We ran transition-state theory on rev-vdW-DF2//r2SCAN+rVV10 on the reaction MoCl5 → MoCl4* + Cl* on (001)-oriented monoclinic HfO2 with an aminated surface of 3.8 NH2 bridges and 3.8 OH bridges per nm² (supercell area 1.06 nm², p_gas = 10 Pa) (remark: this method missed its lab check on sticking probabilities; a higher saddle may lie on the way; an unconfirmed saddle; the adsorbed molecule has a nearly broken bond; the saddle may be that of another motion; the slab has a lower form; with estimated vibrations) and found that its log10 of the rate constant of the reaction from the adsorbed state in s⁻¹ (250 °C) is 12.1.

We ran transition-state theory on r2SCAN+rVV10 on the reaction Ru(tmm)(CO)3 → Ru(tmm)(CO)2* + CO* (Ru(tmm)(CO)3 = tricarbonyl(trimethylenemethane)ruthenium) at a full inhibitor layer of phenylphosphonic acid (bound by PhPO3H2 → PC6H6O3* + ½ H2; 4.5 per nm²) on bare TiN(100) (1.78 nm² cell, gas at 10 Pa) (remark: not checked against measurements; from a constrained structure, not a true saddle; its electronic state is in doubt; with estimated vibrations) and found that its Arrhenius activation energy of the reaction from the adsorbed state (250 °C) is 4.15 eV, its log10 of the prefactor of the reaction from the adsorbed state in s⁻¹ (250 °C) is 11.3 and its log10 of the rate constant of the reaction from the adsorbed state in s⁻¹ (250 °C) is -28.7.

When the reaction [C9H17N2]* + Ru(tmm)(CO)3 → [C9H17N2]Ru(tmm)(CO)2* + CO (Ru(tmm)(CO)3 = tricarbonyl(trimethylenemethane)ruthenium) at a full inhibitor layer of 1,3-diisopropylimidazol-2-ylidene (bound by IiPr + H* → C9H17N2*; 0.7 per nm²) on model SiOCH: methylated a-SiO2, 2.8 Si-CH3 nm⁻², 1.4 OH nm⁻² (supercell area of 1.45 nm²) is calculated with ωB97M-V//r2SCAN+rVV10 (remark: not checked against measurements; a higher saddle may lie on the way; from a constrained structure, not a true saddle; one patch of a glass that a learned potential made; the slab may have a lower form), the transition-state energy (relative to the separated reactants) is 1.89 eV and the activation barrier (from the adsorbed state) is 2.49 eV.